Calculated properties

Calculations on the etch step (*Si)2(*SiF)SiF + ClF(g) → (*Si)(*SiF)SiF2 + *SiCl (ClF breaking the Si-Si back bond) on F-Si(100) surface (2×1, 1 F on each dimer atom) (1.18 nm² surface cell) with transition-state theory on HSE06-D3(BJ)//r2SCAN+rVV10 with a ωB97M-V cluster correction (remark: r2SCAN+rVV10 missed its lab check on barriers; a lower path may exist) yield a log₁₀[r(1 Torr, 25 °C)/s⁻¹] for reaction from the gas phase (r per free site) of -10.0, a log₁₀[r(1 Torr, 250 °C)/s⁻¹] for reaction from the gas phase (r per free site) of -4.5, a log₁₀[r(1 Torr, 600 °C)/s⁻¹] for reaction from the gas phase (r per free site) of -1.4, a log₁₀[k(25 °C)/s⁻¹] for reaction from the adsorbed complex of -3.5 and a log₁₀[k(250 °C)/s⁻¹] for reaction from the adsorbed complex of 3.5.
Calculations on the etch step (*O)2SiF2 + COF2(g) → (*O)SiF3 + *OCOF (COF2 breaking the Si-O back bond) on geminal-silanol-terminated α-quartz SiO2(0001) (9.7 OH nm⁻²) (1.44 nm² surface cell) with transition-state theory on HSE06-D3(BJ)//r2SCAN+rVV10 (remark: r2SCAN+rVV10 missed its lab check on barriers) yield a log₁₀[r(1 Torr, 25 °C)/s⁻¹] for reaction from the gas phase (r per free site) of -42.1, a log₁₀[r(1 Torr, 250 °C)/s⁻¹] for reaction from the gas phase (r per free site) of -24.2, a log₁₀[r(1 Torr, 600 °C)/s⁻¹] for reaction from the gas phase (r per free site) of -14.6, a log₁₀[k(25 °C)/s⁻¹] for reaction from the adsorbed complex of -36.5, a log₁₀[k(250 °C)/s⁻¹] for reaction from the adsorbed complex of -16.4 and a log₁₀[k(600 °C)/s⁻¹] for reaction from the adsorbed complex of -5.8.
Calculations on the etch step (*Si)GeF3 + HF(g) → *SiH + GeF4(g) (HF breaking the last Ge-Si back bond; once the site has reacted with 2 HF) on H-terminated Si0.5Ge0.5(100)-(2×1) surface with one H per dimer atom (initial bond lengths at one Ge site: Ge–F 1.72, 1.74, 1.74 Å, Ge–Si 2.39 Å, cell area 1.22 nm²) with transition-state theory on ωB97M-V//r2SCAN+rVV10 (remark: r2SCAN+rVV10 missed its lab check on barriers; a lower path may exist; one random arrangement of the alloy) yield a log10 of the rate of passing over the activation barrier in s⁻¹ per available site, gas reactant at 1 Torr, 25 °C of -28.7, a log10 of the rate of passing over the activation barrier in s⁻¹ per available site, gas reactant at 1 Torr, 250 °C of -15.3, a log10 of the rate of passing over the activation barrier in s⁻¹ per available site, gas reactant at 1 Torr, 600 °C of -8.0, a log10 of the rate coefficient in s⁻¹ for crossing the activation barrier from the adsorbed state, 25 °C of -24.8, a log10 of the rate coefficient in s⁻¹ for crossing the activation barrier from the adsorbed state, 250 °C of -9.0 and a log10 of the rate coefficient in s⁻¹ for crossing the activation barrier from the adsorbed state, 600 °C of -0.6.
With transition-state theory on HSE06-D3(BJ)//r2SCAN+rVV10 with a ωB97M-V cluster correction, we obtain for the reaction GeH3CH3(g) → GeH2CH3* + H* (dissociative adsorption) at two bonded surface atoms (bare Ge and bare Ge) on H-terminated Ge(110) except at the reaction site (1.36 nm² surface cell) (remark: r2SCAN+rVV10 missed its lab check on barriers) a log10 of the gas-surface reaction rate in s⁻¹ per free site at a reactant gas pressure of 1 Torr and 300 °C of -2.0, a log10 of the gas-surface reaction rate in s⁻¹ per free site at a reactant gas pressure of 1 Torr and 400 °C of -1.4, a log10 of the gas-surface reaction rate in s⁻¹ per free site at a reactant gas pressure of 1 Torr and 500 °C of -1.0, a lg(k/s⁻¹), adsorbed state → TS, at 300 °C of 4.5, a lg(k/s⁻¹), adsorbed state → TS, at 400 °C of 5.7 and a lg(k/s⁻¹), adsorbed state → TS, at 500 °C of 6.5.